Formula, Symmetry, System, Theory, Remark, Result
cubic CoSi2, "Fm-3m, cubic", "random distribution of F on the Co sublattice, defect-to-lattice-site ratio 5.8:100, corresponding to 17% of the cobalt positions", r²SCAN on PBEsol geometries, many defects may have changed form on relaxing; not fully relaxed, approximate Co share of the projected DOS at the Fermi level 69 %; approximate Si share of the projected DOS at the Fermi level 29 %; approximate F share of the projected DOS at the Fermi level 2 %
Al3Sc, Pm-3m, "randomly placed interstitial F atoms, 2.9 per 100 lattice sites", r²SCAN on PBEsol geometries, the interstitials may not be on their most stable site, approximate Sc share of the projected DOS at the Fermi level 69 %; approximate Al share of the projected DOS at the Fermi level 30 %; approximate F share of the projected DOS at the Fermi level 1 %
Rh, Fm-3m, "randomly placed Hf atoms on Rh sites, 12.0 per 100 lattice sites", r²SCAN on PBEsol geometries, -, approximate Rh share of the projected DOS at the Fermi level 97 %; approximate Hf share of the projected DOS at the Fermi level 3 %